{"formula": "Li5AmO5", "sg": "C2/m", "xc": "r²SCAN", "mean Bader basin volume (Li) [Å³]": 3.3, "mean Bader basin volume (Am) [Å³]": 14.0, "mean Bader basin volume (O) [Å³]": 17.4}
{"formula": "Ca-Y-Zn compound Ca2Y2Zn3", "sg": "R-3m", "xc": "r²SCAN", "mean Bader basin volume (Ca) [Å³]": 18.1, "mean Bader basin volume (Y) [Å³]": 20.1, "mean Bader basin volume (Zn) [Å³]": 35.5}
{"formula": "MnPd3Ga2", "sg": "P4/mmm", "xc": "r²SCAN", "mean Bader basin volume (Mn) [Å³]": 11.9, "mean Bader basin volume (Pd) [Å³]": 17.4, "mean Bader basin volume (Ga) [Å³]": 11.9}
{"formula": "NiRh4Zn", "sg": "C2/m", "xc": "r²SCAN", "mean Bader basin volume (Ni) [Å³]": 10.8, "mean Bader basin volume (Rh) [Å³]": 14.5, "mean Bader basin volume (Zn) [Å³]": 10.3}
{"formula": "Gd2Mn2O7", "sg": "Fd-3m", "xc": "r2SCAN+U", "mean Bader basin volume (Gd) [Å³]": 13.7, "mean Bader basin volume (Mn) [Å³]": 6.9, "mean Bader basin volume (O) [Å³]": 12.0}
{"formula": "Mg-In-Bi compound MgIn6Bi2", "sg": "C2/c", "xc": "r2SCAN+rVV10", "mean Bader basin volume (Mg) [Å³]": 9.0, "mean Bader basin volume (In) [Å³]": 26.9, "mean Bader basin volume (Bi) [Å³]": 37.0}
{"formula": "C44H32O2P2", "sg": "C2", "xc": "r2SCAN+rVV10", "mean Bader basin volume (C) [Å³]": 11.5, "mean Bader basin volume (H) [Å³]": 6.8, "mean Bader basin volume (P) [Å³]": 17.0, "mean Bader basin volume (O) [Å³]": 13.4}
{"formula": "PbMn5Cl12", "sg": "C2/m", "xc": "r2SCAN+U+rVV10", "mean Bader basin volume (Pb) [Å³]": 22.9, "mean Bader basin volume (Mn) [Å³]": 11.5, "mean Bader basin volume (Cl) [Å³]": 29.3}
{"formula": "C9H5ClFNO2S", "sg": "P2_1/c", "xc": "r2SCAN+rVV10", "mean Bader basin volume (C) [Å³]": 9.7, "mean Bader basin volume (H) [Å³]": 5.9, "mean Bader basin volume (O) [Å³]": 18.2, "mean Bader basin volume (N) [Å³]": 15.7, "mean Bader basin volume (S) [Å³]": 6.9, "mean Bader basin volume (Cl) [Å³]": 28.3}
{"formula": "sodium palladium gallium oxide NaPdGaO4", "sg": "Imma", "xc": "r²SCAN", "mean Bader basin volume (Na) [Å³]": 8.3, "mean Bader basin volume (Pd) [Å³]": 11.7, "mean Bader basin volume (Ga) [Å³]": 7.4, "mean Bader basin volume (O) [Å³]": 13.4}
{"formula": "Ga3O3N", "sg": "R-3m", "xc": "r²SCAN", "mean Bader basin volume (Ga) [Å³]": 7.8, "mean Bader basin volume (O) [Å³]": 12.0, "mean Bader basin volume (N) [Å³]": 12.3}
{"formula": "potassium mercury aluminum fluoride KHgAlF6", "sg": "P-31c", "xc": "r²SCAN", "mean Bader basin volume (K) [Å³]": 20.6, "mean Bader basin volume (Hg) [Å³]": 19.8, "mean Bader basin volume (Al) [Å³]": 3.0, "mean Bader basin volume (F) [Å³]": 16.1}